Calculated properties

harmonic transition-state theory on optB88-vdW//rev-vdW-DF2 run on SiH2I2* → SiH2I* + I* step on Si-terminated NbSi2(10-12) at a CH3O precoverage of 7.8 nm⁻², 1.53 nm² cell (remark: the same calculation in rev-vdW-DF2 missed its lab check on clean surfaces' barriers; the saddle has no imaginary mode on a rigid slab; the surface itself rearranges; the layer rearranges into a higher form than its reference, and a lower one may exist; any barrier to entering the layer is left out) finished: log₁₀ of the reaction probability per gas-surface collision at 300 °C, without blocking by the layer = -26.9
HSE06 + one-dimensional multiphonon theory run on beta-carborundum, Si_C defect, net spin 1 μB at charge +1 and 0 μB at charge 0 (remark: the carrier changes its orbital on the way; other routes probably dominate; such values missed their lab check badly, and real capture can be far faster) finished: electron capture cross-section σn at 300 K via direct multiphonon emission, defect charge q = +1 before capture = 1e-22 cm², electron capture cross-section σn at 150 K via direct multiphonon emission, defect charge q = +1 before capture = 7.9e-23 cm², electron capture cross-section σn at 450 K via direct multiphonon emission, defect charge q = +1 before capture = 3e-22 cm², Cn (300 K, direct multiphonon capture, defect charge q = +1 before capture) = 2.1e-15 cm³/s, thermal activation energy of σn near 300 K, electron capture at q = +1 = 0.04 eV
rev-vdW-DF2//r2SCAN+rVV10 run on β-Si3N4(0001) with respective NH2 and NH surface densities of 6.0 and 6.0 nm⁻², reaction N-SiH2(NHtBu)* + NH2 → N-SiH(NHtBu)* + NH3 (hydrogen abstraction by a radical; following N-H* + SiH2(NHtBu)2 → N-SiH2(NHtBu)* + tBuNH2; the grafted Si is bonded to one NH of the surface), 1.50 nm² cell (remark: not checked against measurements) finished: reaction barrier with respect to the adsorbed initial state = -0.03 eV, TS energy relative to isolated reactants = -0.33 eV, reverse barrier from the adsorbed products = 0.88 eV, overall energy barrier including desorption (largest rise from any state to a subsequent one) = 0.27 eV
r²SCAN run on amorphous ternary oxide containing indium and gallium in a mole ratio of 1 to 5, Ga atom (bonded to 5 O; 3.99 Å from the defect) at an O vacancy holding two H (charge +2; as one H on metal and a hydroxyl; the missing O was bonded to 3 Ga; nearest metals Ga at 1.8 Å, Ga at 2.1 Å, Ga at 2.1 Å, Ga at 3.1 Å and Ga at 3.6 Å) (remark: such values missed their lab check; a learned potential made the glass; the sign means little, as η is near 1) finished: ⁷¹Ga quadrupole coupling constant (C_Q) = -12.5 MHz, EFG tensor asymmetry = 0.94
RPBE run on indium monoarsenide in No. 216, in shear on (111) along [-1-12], other stresses relaxed finished: true shear stress at a shear strain of 1.4% = 0.28 GPa, true shear stress at a shear strain of 3.5% = 0.72 GPa, true shear stress at a shear strain of 7% = 1.50 GPa, true shear stress at a shear strain of 10.5% = 2.32 GPa, true shear stress at a shear strain of 14% = 3.14 GPa, true shear stress at a shear strain of 17.5% = 3.92 GPa
HSE run on wurtzite aluminium nitride in No. 186, Pd_Al defect, charge +2, spin 1/2, about Cs symmetry, nucleus: N with 3 Al at 1.90 to 1.95 Å and 1 Pd at 1.98 Å, 1.98 Å from the atom with the most spin, mean of 2 alike finished: p-projected spin magnetization within the atom's PAW sphere = 0.172 electrons
harmonic transition-state theory on RPBE//rev-vdW-DF2 run on dissociation of adsorbed Ir(acac)(CO)2 into adsorbed Ir(acac)(CO) and CO on Ir(111) holding 15.5 Zn adatoms per nm², 1.61 nm² cell, acac: acetylacetonate (remark: may be too fast, as any rise to the separated fragments isn't counted) finished: log10 of the reaction probability per incident gas molecule at 300 °C = -21.2
r²SCAN run on TiSi2 in Cmcm, (100) surface, C49 structure, axes a < c < b, 15.9 Å slab, relaxed in the 1×1 cell, a cut that shares one atomic plane's atoms between the two sides, with 1 Ti and 1 Si per cell outermost on one side and 1 Ti and 3 Si per cell on the other, on the side cut with 1 Ti and 1 Si per cell outermost, for the Si atom 1.52 Å below the outermost atom (remark: r2SCAN probably overstates the clean faces' magnetism) finished: atomic displacement along the outward surface normal from the bulk-truncated position = 0.18 Å, in-plane displacement from the bulk position = 0.11 Å, Bader effective charge Q = -0.42 e, nearest-neighbour Si-Si distance = 2.373 Å, magnetic moment on the atom = 0.00 μB
B3LYP-D4/C-PCM run on second intermediate in the aqueous cleavage of the Si-As bond of SiF3-AsH2 (a cluster model of arsenic-doped silicon) by HF2⁻, 3 further explicit waters, etchant at 1 mol/L, associative path; at this point: adduct finished: Si–As distance to the leaving group = 2.496 Å
r2SCAN+rVV10 run on individual In atom on the (10-10) surface of Ru (remark: this method missed its lab check on barriers; the slab's magnetism may be an artefact) finished: hopping barrier in the direction with the second-lowest diffusion barrier = 0.841 eV
HSE06 ΔSCF on r2SCAN+rVV10 geometries run on amorphous Al2O3 with 7.2 OH per nm², C atom (bonded to 3 H and C; one of 4 alike) of intact adsorbed SiH2(NEt2)2, coverage 0.45 per nm² (remark: not checked against measurements; one small patch, and a learned potential made the glass; the surface is metastable, as it has a lower form) finished: C 1s core-level shift (CLS) relative to C bonded to 3 H and C in gas-phase SiH2(NEt2)2 = -0.04 eV
DD-r2SCAN run on beta-Ga2O3 in C2/m, vacancy of Ga next to interstitial H, on the Ga site with 4 O neighbours at a mean 1.84 Å, net spin 1 μB at charge +1 and 2 μB at charge 0, in a metastable form at charge +1 (remark: may be a broken-symmetry spin state; one charge is never the lowest (negative U); the spin is unsure; the host also self-traps holes; from an extrapolated curve; such barriers missed their lab check, and real ones can be far lower) finished: classical hole trapping barrier from configuration-coordinate potential energy curves, defect charge 0 before capture = 0.03 eV
HSE run on monoclinic ZrO2 in P21/c, W on Zr's site, charge -1, spin 3/2, about C1 symmetry, nucleus: O with 3 Zr at 2.14 to 2.25 Å and 1 W at 2.15 Å, 2.15 Å from the atom with the most spin finished: ¹⁷O principal hyperfine coupling constant (smallest in magnitude) = -0.06 MHz, ¹⁷O HFC principal value Aii (second largest in magnitude) = 0.34 MHz, largest-magnitude principal value of the ¹⁷O hyperfine tensor = 3.91 MHz, A_iso^core(¹⁷O) = 0.89 MHz
r²SCAN run on scandium trialuminide in No. 221, freestanding 2.15-nm-diameter nanowire oriented along the [111] direction, 151 atoms per repeat, as Al113Sc38 finished: average relaxation-induced bond strain with respect to the ideal as-cut geometry = -0.2 %, maximum wire width measured from nucleus to nucleus = 20.7 Å
rev-vdW-DF2//r2SCAN+rVV10 run on Ni(111) with an adatom, reaction Ni* + 4 CO(g) → Ni(CO)4(g) at the added Ni atom (originally bonded to 3 Ni), 1.30 nm² cell (remark: not checked against measurements) finished: overall ΔE per removed atom = -3.98 eV
r2SCAN+rVV10 run on a-SiO2 with a free-OH surface coverage of 1.4 groups/nm², etch step (*O)3Si(OH) + H2O(g) + H2O(g) → (*O)2Si(OH)2 + *OH + H2O(g) (H2O breaking the Si-O back bond, with a second H2O as the proton's relay), at the Si that starts bonded to O at 1.62, O at 1.64, O at 1.64 and O at 1.66 Å, whose 1.66 Å bond breaks, 1.45 nm² cell (remark: one patch of a glass that a learned potential made; one site of one small amorphous model; the surface is metastable, as it has a lower form) finished: Si-O distance at the transition state (a bond that the reaction forms) = 1.77 Å, O-H distance at the TS (shorter of the two bonds formed) = 1.93 Å, transition-state O-H distance, longer of the two bonds made = 2.60 Å, O···H distance in the TS, shorter of the two bonds that break = 0.97 Å, transition-state O-H bond length, longer of the two bonds broken = 1.00 Å, scissile Si–O bond length in the transition structure = 2.27 Å